amorphous SiO2 of low density by r2SCAN on r2SCAN+rVV10 cells (remark: the glass is a bond-switching model) -> static dielectric constant 3.31, electronic dielectric constant 1.98
non-crystalline LaAlO3 by r2SCAN on r2SCAN+rVV10 cells (remark: a learned potential made the glass) -> static dielectric constant 16.14, electronic dielectric constant 3.48
amorphous ZrO2 by r2SCAN on r2SCAN+rVV10 cells (remark: a learned potential made the glass) -> static dielectric constant 21.48, electronic dielectric constant 4.61
non-crystalline La2Si2O7 by r2SCAN on r2SCAN+rVV10 cells (remark: a learned potential made the glass) -> static dielectric constant 13.55, electronic dielectric constant 3.24